ordered In<sub>0.8</sub>Al<sub>0.2</sub>P [No. 119]
functional: GFN1-xTB (tight binding)
isotropic shear modulus μ (Hill approximation): 26.16 GPa
aggregate Young's modulus Y (VRH): 69.71 GPa
C<sub>11</sub>: 110.5 GPa
C<sub>12</sub>: 42.06 GPa
C<sub>13</sub>: 57.71 GPa
C<sub>33</sub>: 88.18 GPa

CoI<sub>3</sub> [No. 148], at p = 1.5 GPa
functional: rVV10
atomic volume: 29.8 Å³ per atom

pyrochlore Lu<sub>2</sub>Ti<sub>2</sub>O<sub>7</sub>, ε<sub>biax</sub> = -0.5% in the (001) plane
functional: PBEsol
remark: without LO-TO splitting
maximum zone-center phonon frequency (no LO-TO splitting): 794 cm^-1

TaIr<sub>5</sub> [No. 65]
functional: PBEsol
calculated VBM–CBM gap: 0.00 eV

Ti<sub>4</sub>N [No. 65]
functional: HSE12s
near-Fermi-level density of states (DOS, window half-width ≈ 0.2 eV): 0.343 states/eV per atom

Ba<sub>3</sub>Ti<sub>2</sub>O<sub>6</sub> [No. 139]
functional: HSE06
near-Fermi-level density of states (DOS, window half-width ≈ 0.4 eV): 0.216 states/eV per atom

VSnO<sub>4</sub> [No. 65]
functional: r2SCAN+D3(BJ)-ATM
magnetic moment: 0.17 μB per atom

HfPdIn [No. 63]
functional: HISS
near-Fermi-level density of states (DOS, window half-width ≈ 0.2 eV): 0.431 states/eV per atom